Formula  Space group  Functional  Remark  Enthalpy of formation [eV/atom]
Hf5VC4  P-3m1  DFT-r2SCAN  doubtful: it includes the strain energy of another functional's geometry  -0.75